Computed values

Q: What does HSE06@PBE give for a two-dimensional crystal of ordered MoS1.5Se0.5 [Cm, #8] (1 layer) (remark: doubtful)?
A: The IP is 6.08 eV.

Q: What does PBEsol give for Al6PAs5 [Pm, #6]?
A: The E_f is -0.45 eV per atom.

Task: estimate the PBE result for the (110) half-Heusler TiPtGe surface [F-43m, #216] (6.2 Å film).
Answer: workfunction 4.09 eV

Task: estimate the PBE result for the (010) ordered Si0.5Ge0.5 surface [Imm2, #44] (11.9 Å film, hydrogen-capped).
Answer: centre-to-centre vertical distance between the film's highest and lowest atoms other than hydrogen 9.890 angstrom and d_min (non-H atoms only) 2.360 angstrom

Task: estimate the PET-OMAD-S (machine-learned potential) result for Sb substituting for Ge (site 2 of 6) in ordered Sn0.25Ge0.375Si0.375 [P1, #1] (1 in 12).
Answer: substitutional energy 0.49 eV

Q: What does PBE give for the (11-20) LiNbO2 surface [P63/mmc, #194] (7.3 Å film)?
A: The mean NN distance is 1.989 angstrom, the film thickness (nucleus to nucleus) is 5.778 angstrom and the separation of the closest pair of atoms is 1.946 angstrom.

Q: What does LDA give for Sr substituting for Ca in CaMn2PAs [P3m1] (1 in 6)?
A: The unit cell dimension a is 3.753 angstrom, the c-axis length is 6.799 angstrom, the mean dopant-site bond length (CN = 6) is 2.946 angstrom and the relative change in volume per atom is 1.274 %.

Task: estimate the PBEsol result for Si substituting for P (site 2 of 2) in ordered InP0.4As0.6 [Cm, #8] (1 in 6).
Answer: unit cell dimension a 7.355 angstrom, lattice constant b 4.246 angstrom, c-axis length 17.48 angstrom, mean dopant-site bond length (CN = 4) 2.561 angstrom and relative change in volume per atom 0.041 %

Q: What does PBEsol give for the (111) surface of diamond cubic Si [Fd-3m] (12.6 Å film, hydrogen-capped)?
A: The centre-to-centre vertical distance between the film's highest and lowest atoms other than hydrogen is 10.15 angstrom and the d_min (non-H atoms only) is 2.347 angstrom.

Q: What does PET-MAD-S 1.6+D3(BJ) (machine-learned potential) give for ordered Hf0.25Zr0.75SiS [I4mm, #107]?
A: The V/N is 16.7 Å^3/atom.

Q: What does rVV10 give for a two-dimensional crystal of ordered Hf0.5Zr0.5S1.5Te0.5 [Cm, #8] (5 layers)?
A: The density of states within about 0.2 eV of the Fermi energy is 0.116 states/eV per atom.

Q: What does PBE give for a neutral missing Pt atom (next to 6 Ni, 2 Pt and 4 Sb) in Pt3Ni3Sb2 [P-4m2, #115] (32-atom cell)?
A: The density of states within about 0.4 eV of the Fermi energy is 0.797 states/eV per atom.